First-principles data

Crystal  System  Theory  Remark  Result
β-Si3N4(0001) with 6.0 Si-H and 6.0 NH per nm²  etch step (*N)2(*NH)SiH + HF(g) + HF(g) → (*N)(*NH)SiHF + *NH + HF(g) (HF breaking the Si-N back bond (to *N), with a second HF as the proton's relay), 1.50 nm² cell  r2SCAN+rVV10  -  change in the cell's outward dipole (after the step, with any gaseous product gone, from the surface before the step) -0.03 e Å
clean Si(001)-2×1  reaction AlCl3(g) → AlCl2* + Cl* (dissociative adsorption; the two halves go to the two atoms of one dimer) at whichever two nearby dimer atoms give the lowest path (bare Si and bare Si), 2.36 nm² cell  r2SCAN+rVV10  the saddle may be that of another motion  change in the cell's outward dipole (at the transition state, from the surface before the step) -0.24 e Å; Hirshfeld charge of the reacting Al atom (at the transition state) 0.38 e; Hirshfeld charge of the reacting Cl atom (at the transition state) -0.11 e
hydroxylated MgO(111), 13.1 bridging OH/nm²  etch step *Mg + *OH + HF(g) + H2O(g) → *Mg-F + H2O(g) + H2O(g) (HF turning OH into H2O, with H2O as the proton's relay), supercell cross-section 0.91 nm²  r2SCAN+rVV10  -  change in the cell's outward dipole (after the step, with any gaseous product gone, from the surface before the step) -0.14 e Å
clean AlAs(001)-c(4×4)β  reaction H2S(g) → SH* + H* (dissociative adsorption) at the two atoms of one dimer (bare As and bare As), the dimer is the middle one of its block, 1.28 nm² cell  r2SCAN+rVV10  -  change in the cell's outward dipole (at the transition state, from the surface before the step) 0.01 e Å; Hirshfeld charge of the reacting S atom (at the transition state) -0.15 e; Hirshfeld charge of the reacting H atom (at the transition state) 0.00 e; change in the cell's outward dipole (with the products adsorbed, from the surface before the step) 0.16 e Å
Ge(100)-(2×1), with one Br on each dimer atom  etch step (*Ge)2(*GeBr)GeBr + HF(g) → (*Ge)2(*GeBr)GeF + HBr(g) (HF replacing Br), 1.28 nm² cell  r2SCAN+rVV10  -  change in the cell's outward dipole (at the transition state, from the surface before the step) 0.04 e Å; Hirshfeld charge of the reacting Ge atom (at the transition state) 0.17 e; Hirshfeld charge of the reacting Br atom (at the transition state) -0.04 e; Hirshfeld charge of the reacting F atom (at the transition state) -0.19 e; Hirshfeld charge of the reacting H atom (at the transition state) 0.06 e; change in the cell's outward dipole (after the step, with any gaseous product gone, from the surface before the step) -0.06 e Å
a-Al₂O₃ with 7.2 F atoms/nm²  etch step HBr(g) → Br (on 1 Al) + H (on 1 O), with the surface's O-Al and O-Al parted (HBr splitting its H-Br bond, starting over Al and O), supercell cross-section 1.11 nm²  r2SCAN+rVV10  a surface atom is also pulled from its site; one patch of a glass that a learned potential made; the surface is metastable, as it has a lower form  change in the cell's outward dipole (with the products adsorbed, from the surface before the step) -0.06 e Å
otherwise H-terminated 4H-SiC(112̄0)  reaction F* + H* → HF(g) (recombinative desorption) at two bonded surface atoms (Si-F and C-H), slab area 1.07 nm² per cell  r2SCAN+rVV10  -  change in the cell's outward dipole (at the transition state, from the surface before the step) -0.25 e Å; change in the cell's outward dipole (after the step, with any gaseous product gone, from the surface before the step) 0.04 e Å
α-cristobalite SiO2(101) with 4.9 single silanols per nm²  reaction O-Zr(NEtMe)3* + H → O-Zr(NEtMe)2(NMeCHMe)* + H2 (hydrogen abstraction by a radical; following O-H* + Zr(NEtMe)4 → O-Zr(NEtMe)3* + HNEtMe; the grafted Zr is bonded to one O and one OH of the surface), 1.63 nm² cell  r2SCAN+rVV10  the saddle may be that of another motion  change in the cell's outward dipole (at the transition state, from the surface before the step) -0.06 e Å
GaN(10-10), with one NH2 on each top Ga and one H on each top N  etch step *NH + HBr(g) → Br (held as an anion, near the surface but with no covalent bond to it) + *NH-H (HBr splitting its H-Br bond), 0.99 nm² cell  r2SCAN+rVV10  the saddle covers only a later part of the step; the saddle may be that of another motion  change in the cell's outward dipole (at the transition state, from the surface before the step) -0.69 e Å
bare InAs(110) slab  etch step *In + *AsH2 + HF(g) → *In-F + AsH3(g) (HF turning AsH2 into AsH3; once the site has reacted with 2 HF), supercell cross-section 1.57 nm²  r2SCAN+rVV10  -  change in the cell's outward dipole (after the step, with any gaseous product gone, from the surface before the step) -0.25 e Å